Within r²SCAN+U, C8H8N2Na2O14U (P-1) is found to have a root-mean-square displacement of nitrogen atoms along a at 298 K of 0.118 angstrom, an RMS atomic displacement (N, b axis, 298 K) of 0.117 angstrom, a u_rms,∥c(N, 298 K) of 0.112 angstrom, a root-mean-square displacement of hydrogen atoms along a at 298 K of 0.226 angstrom, an RMS atomic displacement (H, b axis, 298 K) of 0.216 angstrom and a u_rms,∥c(H, 298 K) of 0.201 angstrom.
Within r²SCAN, CaGeSiO5 (C2/c) (absolute temperature 300 K) is found to have a lattice thermal conductivity κL of 7.1 W/m-K, a lattice thermal conductivity κl in the absence of isotopic disorder of 7.1 W/m-K, a phonon thermal conductivity for a grain size of 100 nm of 4.9 W/m-K, a lattice component of thermal diffusivity of 2.7 mm²/s, a volumetric heat capacity at constant volume of 2.61 MJ/(m³ K) and a heat-capacity-weighted phonon–phonon linewidth in per cent of frequency of 1.7.
BiGaTeO6 (P312) was studied in r²SCAN, where its vibrational contribution to the free energy at 50 K equals 67 meV atom⁻¹, its vibrational contribution to the free energy at 100 K equals 65 meV atom⁻¹, its vibrational contribution to the free energy at 200 K equals 55 meV atom⁻¹, its vibrational contribution to the free energy at 298 K equals 38 meV atom⁻¹, its vibrational contribution to the free energy at 600 K equals -50 meV atom⁻¹ and its vibrational contribution to the free energy at 1000 K equals -222 meV atom⁻¹.
Within r²SCAN+rVV10, GaS2 (P-1) (absolute temperature 600 K) is found to have a median mean free path of heat-carrying phonons of 13 nm, a thermal-conductivity-weighted median phonon group velocity of 2.5 km s⁻¹ and a median lifetime of heat-carrying phonons of 5.1 ps.
Within r²SCAN+rVV10, BaGeSiS4 (P2_1/m) (absolute temperature 600 K) is found to have a single-grain lattice thermal conductivity κl (a axis, 100 nm grain) of 0.73 W/m-K, a κL ∥ b (within one 100 nm grain) of 1.3 W/m-K and a lattice thermal conductivity along the c axis within a single 100 nm grain of 0.57 W/m-K.
Within r²SCAN, TaRh2Zn (I4/mmm) is found to have a critical temperature for superconductivity with Coulomb parameter μ* = 0.10 of 0.00 K and a critical temperature for superconductivity with Coulomb parameter μ* = 0.16 of 0.00 K.
Within r²SCAN + SOC, electrons in Li3Ba2TaN4 (C2/c) is found to have a Seebeck coefficient at 900 K and a carrier concentration of 1e+18 cm⁻³ of -759 μV/K, a Seebeck coefficient at 900 K and a carrier concentration of 1e+19 cm⁻³ of -560 μV/K, a Seebeck coefficient at 900 K and a carrier concentration of 1e+20 cm⁻³ of -363 μV/K and a Seebeck coefficient at 900 K and a carrier concentration of 1e+21 cm⁻³ of -170 μV/K.
Within r²SCAN, Mn3GaVSe8 (R3m) is found to have a root-mean-square displacement of Mn along one axis at 0 K of 0.047 angstrom, a root-mean-square displacement of Ga along one axis at 0 K of 0.044 angstrom, a root-mean-square displacement of V along one axis at 0 K of 0.053 angstrom and a root-mean-square displacement of Se along one axis at 0 K of 0.045 angstrom.
Within r²SCAN, SrPtSbO6 (P312) is found to have a vibrational contribution to the free energy at 50 K of 64 meV atom⁻¹, a vibrational contribution to the free energy at 100 K of 62 meV atom⁻¹, a vibrational contribution to the free energy at 200 K of 52 meV atom⁻¹, a vibrational contribution to the free energy at 298 K of 33 meV atom⁻¹, a vibrational contribution to the free energy at 600 K of -59 meV atom⁻¹ and a vibrational contribution to the free energy at 1000 K of -236 meV atom⁻¹.
Ca3Cu2Zn2As4 (P-3m1) was studied in r²SCAN + SOC (remark: The undoped crystal's own electrons and holes change the coefficient by 10 μV/K or more up to 10¹⁸ per cm³ at 300 K, up to 10¹⁹ at 600 K and up to 10²⁰ at 900 K, and the second set's often at heavier doping and lower temperature too. Those values hang on the gap, and on giving electrons and holes the same relaxation time. r2SCAN usually makes a gap too narrow. HSE06 gives these bands a gap of 0.61 eV), where its intrinsic Seebeck coefficient along the a axis at room temperature equals -63 μV/K, its intrinsic Seebeck coefficient along the a axis at 600 K equals 25 μV/K, its intrinsic Seebeck coefficient along the a axis at 900 K equals 42 μV/K, its Seebeck coefficient Sc of the undoped material at room temperature equals 97 μV/K, its Seebeck coefficient Sc of the undoped material at 600 K equals -279 μV/K and its Seebeck coefficient Sc of the undoped material at 900 K equals -316 μV/K.
Electrons in YCuMgSe3 (P2_1/m) was studied in HSE06 + SOC, where its maximum PF/τ at room temperature equals 3.4 ×10¹⁰ W/(m K² s), its maximum PF/τ at 600 K equals 9.1 ×10¹⁰ W/(m K² s) and its maximum PF/τ at 900 K equals 17 ×10¹⁰ W/(m K² s).
Within r²SCAN+U, cubic CsMnF3 (Pm-3m) (absolute temperature 300 K) is found to have a frequency below which phonons contribute 50% of κL of 62 cm-1 and a frequency below which phonons contribute 90% of κL of 206 cm-1.